- VOF3 (P21/c): HSE06 calculated E_g^dir 5.39 eV, calculated electronic band gap E_g with SOC included 5.35 eV